Calculated properties

A Pt-for-Au substitution (Pt$_\text{Au}$) in AuPd in R-3m (25% Pt doping, in-plane biaxial strain of +1%, (0001) orientation (pseudocubic {111})) was studied in r2SCAN meta-GGA (remark: doubtful), where its density of states within about 0.4 eV of the Fermi level equals 0.876 states/eV per atom.